Computed values

Task: estimate the DFT (r2SCAN) result for monoclinic CuAg3F7 (Cm).
Answer: bulk modulus 64 GPa